When $\mathrm{V_{N}}^{×}$ (site 4 of 7) in In$_2$Ga$_6$N$_7$As in #156 (48 atoms/cell) is calculated with DFT-HSE06, the calculated gap between filled and empty levels is 0.000 eV.
We ran AM05 on $\mathrm{V_{Se}}^{×}$ in Ba$_4$BiSe$_2$ in #141 (28-atom cell, μ$_i$ = μ$_i$(pure element)) (remark: doubtful: it includes the strain energy of another functional's geometry) and found that its defect formation energy is 4.98 eV.
When Ti$_3$GaO in #63 is calculated with DFT-HSE06, the density of states within about 0.4 eV of the Fermi level is 0.467 states/eV per atom.
We ran DFT-HSE06 on Pt2AgIrCu4Al12 in Cm and found that its volume is 15.5 Å³ per atom.
When $\mathrm{Co_{Ni}}$ in LaNi$_2$Ga in #166 (substituted fraction x = 1/16) is calculated with DFT-PBEsol, the substitution energy is 0.40 eV.
We ran DFT-PBEsol on the HfCuSiAs(1 0 0) surface in #129 (3.6 Å thick film) and found that its surface energy is 1.65 J/m².
When $\mathrm{In_{Ge}}$ (9-fold site) in ScNi$_6$Ge$_4$ in #187 (substituted fraction x = 1/12) is calculated with DFT-r2SCAN, the substitution energy is 1.44 eV.
When the La$_2$PdIn$_2$(0 1 0) surface in #12 (8.0 Å thick film) is calculated with DFT-r2SCAN, the density of states within about 0.2 eV of the Fermi level is 0.752 states/eV per atom.
When the Ta$_7$V$_6$(10$\bar{1}$1) surface in #166 (12.9 Å thick film) is calculated with HSE12, the work function is 4.07 eV.
We ran rVV10 on TiTaSn in #139 and found that its lowest optical phonon at the zone centre (negative if imaginary) is 80.28 cm⁻¹.
Experiment gives undoped SiC (4H, P63mc) a band gap of 3.23 eV (300 K). We ran DFT-HSE06 on As substituting for C (site 2 of 2) in 4H-SiC in P63mc (1 in 36) and found that its calculated widest gap near the Fermi level is 2.851 eV and its calculated gap between filled and empty levels is 0.000 eV.
When $\mathrm{Cu_{Pt}}^{×}$ in PtPd$_4$Cu$_3$ in #51 (32-atom cell, μ$_i$ = μ$_i$(pure element)) is calculated with DFT-r2SCAN, the defect formation energy is -0.05 eV.
When Mg$_2$Ga in #159 is calculated with vdW-DF-cx, the density of states within about 0.4 eV of the Fermi level is 0.328 states/eV per atom.
We ran DFT-PBEsol on $\mathrm{Bi_{Ti}}$ (7-fold site) in Ti$_5$Se$_4$ in #87 (x_Bi = 20%) and found that its density of states within about 0.4 eV of the Fermi level is 0.763 states/eV per atom.
When La$_6$SbTe$_3$S$_2$ in #12 is calculated with DFT-HSE06, the density of states within about 0.4 eV of the Fermi level is 0.399 states/eV per atom.
We ran PET-MAD-S 1.6 (machine-learned potential) on W2Mo5 in I4/mmm and found that its shear modulus (Hill average) is 101.3 GPa, its Young's modulus (Hill average) is 259.6 GPa, its elastic constant C11 is 336.4 GPa, its elastic constant C12 is 129.4 GPa, its elastic constant C13 is 129.6 GPa and its elastic constant C33 is 335.6 GPa.